Formula & Space group & Case & Method & Remark & Result & experimental value \\
\hline
HfTi3CN & Amm2 & neutral Ti vacancy (next to 1 C and 2 N), 24-atom cell & PBEsol & - & N(E) within ~0.4 eV of E_F 0.673 states/eV per atom & - \\
layered MoLiO₂(11-20) & R-3m & 5.5 Å film & revPBE & - & ionization energy 2.87 eV & - \\
FeCoNi & I4mm & (100) surface, 6.1 Å film & r2SCAN & - & N(E) within ~0.2 eV of E_F 0.774 states/eV per atom; spin polarization ratio near the Fermi energy -64.69 %; maximum site-projected spin moment 3.086 μB & - \\
PtTe(11-20) & R-3m & 4.0 Å film & PW91 & - & N(E) within ~0.2 eV of E_F 0.655 states/eV per atom & - \\
AlGaInSb₃ & P3m1 & Si at the Al position, 1 in 4 & PBEsol & doubtful & net spin magnetisation per cell 0.320 μB; maximum site-projected spin moment 0.035 μB & - \\
hexagonal zinc(II) sulfide(10-10) & - & 9.8 Å film & HSE06@PBE & - & ionization energy 6.78 eV & ZnS (phase not stated): ionisation energy = 7.5 eV (photothreshold) \\
Ge2Sc2SeTe4 & Cm & - & PBE & - & E_form -0.77 eV/atom & - \\
ordered Y₂Se₀.₅S₀.₅Te₂(100) & Imm2 & 8.9 Å film & r2SCAN & doubtful: it includes the strain energy of another functional's geometry & surface energy per unit area 0.66 J/m² & - \\
Co2Cu & I4/mmm & (110) surface, 7.2 Å film & PET-OMat-S (machine-learned potential) & - & surface energy per unit area 2.20 J/m² & - \\
GeTiO₃ & - & Sb at the Ge position in a sheet, 1 in 6 & PBEsol & - & net spin magnetisation per cell 1 μB; maximum site-projected spin moment 0.115 μB & - \\
MnSn₂ (manganese distannide) & I4/mcm & (101) surface, 8.2 Å film & PBE & - & work function Φ 4.33 eV & - \\
CsMgCl3 & P63/mmc & - & PBE & doubtful: it includes the strain energy of another functional's geometry & E_form -1.98 eV/atom & - \\
NiCu9 & P-6m2 & - & EAM (force field) & - & Voigt–Reuss–Hill shear modulus 48.75 GPa; modulus of elasticity (Hill average) 131.2 GPa; elastic constant C11 228.3 GPa; elastic constant C12 124.2 GPa; elastic constant C13 76.55 GPa; elastic constant C33 261.7 GPa & - \\
Al₂YLaO₆ & R32 & Si at the Al position, 1 in 8 & PBEsol & - & cell parameter a 5.282 Å; c-axis lattice parameter 12.88 Å; mean dopant–neighbour distance over the 6 closest atoms 1.800 Å; per-atom volume change ΔV/V_0 -0.834 % & - \\
ordered InCl₀.₅Br₀.₅ & Amm2 & - & rev-vdW-DF2 & - & B_0 18 GPa & - \\
Sn₄CuAu₃ & C2/m & - & SevenNet-0 (machine-learned potential) & - & E_form -0.16 eV/atom & - \\
In2GaAlP4 & P3m1 & neutral P vacancy (next to 3 Al and 1 In), 32-atom cell, from the pure elements & PBE & doubtful: it includes the strain energy of another functional's geometry & energy of formation 3.28 eV & - \\
PdPtFe₂(110) & Pmmm & 6.5 Å film & PBEsol & - & N(E) within ~0.2 eV of E_F 0.853 states/eV per atom; maximum site-projected spin moment 3.066 μB & - \\
SnPdAg₂ & Pmn2₁ & - & PET-MAD-S 1.6 (machine-learned potential) & - & lowest zone-center optical phonon frequency (negative if imaginary) 58.69 cm⁻¹ & - \\
chalcopyrite ZGP & - & neutral Cu interstitial defect, 32-atom cell, from the pure elements & LDA & - & energy of formation 1.89 eV & - \\
thortveitite-type In2Ge2O7 & C2/m & (110) surface, 15.9 Å film & PBE & - & ⟨d_NN⟩ 1.852 Å; film thickness (nucleus to nucleus) 15.27 Å; shortest interatomic contact 1.752 Å & - \\
ordered CsPbBr₀.₂₅Cl₂.₇₅ & Pm & - & PBEsol & - & mean nearest-neighbour (NN) separation for bromine 2.992 Å; mean nearest-neighbour (NN) separation for chlorine 2.835 Å & - \\
K2TlBi3S6 & C2/m & - & MACE-MPA-0 (machine-learned potential) & - & polycrystalline shear wave velocity 1.922 km/s; θ_D from the mean sound velocity 209.7 K & - \\
orthorhombic palladium monosilicide(010) & - & 6.9 Å film & PBEsol & - & surface energy per unit area 1.62 J/m² & - \\